Computed values

We ran r2SCAN+rVV10 on Ag$_{2}$CdSiS$_{4}$ (No. 31) and found that its formation enthalpy is -0.56 eV atom⁻¹.
When SrPtZn (Pnma) is calculated with LDA, the formation enthalpy is -0.71 eV atom⁻¹.